Simulation summary

Q: What does DFT-r2SCAN give for Cu4Au in I4/m?
A: The DOS at EF with SOC is 0.28 per eV per atom.

Q: What does DFT-r2SCAN give for ordered SrMg₁.₅Cd₀.₅ in #166?
A: The distance between nearest magnesium atoms is 3.17 Å, the distance between the nearest magnesium and cadmium atoms is 3.18 Å and the distance between the nearest strontium and cadmium atoms is 3.71 Å.